Computed values

We ran DD-RSH-CAM on Ag replacing Cd ($\mathrm{Ag_{Cd}}$) in Mg$_{3}$CdTe$_{4}$ (P$\bar{4}$3m) (chemically ordered alloy) (remark: a charge may not be stable; a lower state may be missing; this method missed its lab check on levels) and found that its zero phonon line (electron capture at charge 0) is 2.64 eV, its relaxation energy (electron capture at charge 0) is 0.26 eV, its mean phonon energy (electron capture at charge 0) is 25 meV, its lower bound on the Huang Rhys factor (electron capture at charge 0) is 10.4, its classical barrier to nonradiative capture (electron capture at charge 0) is 5.38 eV and its emission peak if radiative (electron capture at charge 0) is 2.38 eV.

We ran DFT-HSE06 on Ir replacing Li ($\mathrm{Ir_{Li}}$) in ferroelectric LiNbO$_{3}$ (R3c) and found that its zero phonon line (electron capture at charge +3) is 2.87 eV, its relaxation energy (electron capture at charge +3) is 0.90 eV, its mean phonon energy (electron capture at charge +3) is 75 meV, its lower bound on the Huang Rhys factor (electron capture at charge +3) is 12.0, its classical barrier to nonradiative capture (electron capture at charge +3) is 1.07 eV and its emission peak if radiative (electron capture at charge +3) is 1.97 eV.

When Hf on Al's site in Al2SbAs (P-4m2) (an ordered alloy) is calculated with r2SCAN+rVV10 with HSE06 band edges + a polaron self-interaction correction (remark: this method missed its lab check on levels), the zero phonon line (hole capture at charge 0) is 1.13 eV, the relaxation energy (hole capture at charge 0) is 0.14 eV, the mean phonon energy (hole capture at charge 0) is 27 meV, the lower bound on the Huang Rhys factor (hole capture at charge 0) is 5.1, the classical barrier to nonradiative capture (hole capture at charge 0) is 1.79 eV and the emission width at 300 K (hole capture at charge 0) is 0.21 eV.

We ran DD-RSH-CAM on Te on S's site in Zn4SeS3 (P-43m) (an ordered alloy) (remark: a charge may not be stable; not converged with the cell's size) and found that its zero phonon line (electron capture at charge +1) is 3.35 eV, its relaxation energy (electron capture at charge +1) is 0.48 eV, its mean phonon energy (electron capture at charge +1) is 23 meV, its lower bound on the Huang Rhys factor (electron capture at charge +1) is 20.7, its classical barrier to nonradiative capture (electron capture at charge +1) is 4.29 eV and its emission peak if radiative (electron capture at charge +1) is 2.87 eV.

When Zr replacing Al ($\mathrm{Zr_{Al}}$) in Ga$_{3}$AlP$_{4}$ (P$\bar{4}$3m) (chemically ordered alloy) is calculated with DFT-HSE06 (remark: this method missed its lab check on levels), the zero phonon line (hole capture at charge 0) is 1.43 eV, the relaxation energy (hole capture at charge 0) is 0.11 eV, the emission peak if radiative (hole capture at charge 0) is 1.32 eV and the emission width at 300 K (hole capture at charge 0) is 0.18 eV.

We ran r2SCAN with HSE06 band edges on Pd replacing Ga ($\mathrm{Pd_{Ga}}$) in GaAl$_{7}$N$_{8}$ (Cm) (chemically ordered alloy) and found that its zero phonon line (hole capture at charge -1) is 2.76 eV, its relaxation energy (hole capture at charge -1) is 0.51 eV, its mean phonon energy (hole capture at charge -1) is 75 meV, its lower bound on the Huang Rhys factor (hole capture at charge -1) is 6.8, its classical barrier to nonradiative capture (hole capture at charge -1) is 2.47 eV and its emission width at 300 K (hole capture at charge -1) is 0.49 eV.

When Li replacing Sc ($\mathrm{Li_{Sc}}$) in cubic Sc$_{2}$O$_{3}$ (Ia$\bar{3}$) (Wyckoff 8a site, 6-fold coordinated by O, mean neighbour distance 2.12 Å) is calculated with DD-RSH-CAM, the zero phonon line (electron capture at charge -1) is 5.08 eV, the relaxation energy (electron capture at charge -1) is 1.42 eV, the mean phonon energy (electron capture at charge -1) is 61 meV, the lower bound on the Huang Rhys factor (electron capture at charge -1) is 23.3, the classical barrier to nonradiative capture (electron capture at charge -1) is 2.35 eV and the emission peak if radiative (electron capture at charge -1) is 3.66 eV.

We ran DD-RSH-CAM on interstitial Ar ($\mathrm{Ar_{i}}$) in tetragonal perovskite PbTiO$_{3}$ (remark: the carriers may be the host's own; a lower state may be missing; the guest may have taken a host atom's site; this method missed its lab check on levels) and found that its zero phonon line (electron capture at charge +3) is 3.16 eV, its relaxation energy (electron capture at charge +3) is 0.96 eV, its emission peak if radiative (electron capture at charge +3) is 2.20 eV and its emission width at 300 K (electron capture at charge +3) is 0.73 eV.